{"compound": "K3NaF4", "space_group": "Pm-3m", "method": "PET-MAD-S 1.6 (machine-learned potential)", "remark": "doubtful: the cell and its end members may not have kept one structure", "energy of mixing from NaF and KF in the Fm-3m structure [meV/atom]": 59.38}